optPBE-vdW predicts that SrPbCu2O2Te2 [P3m1] has a density of states N(E) averaged over approximately E_F ± 0.2 eV of 0.552 states/eV per atom.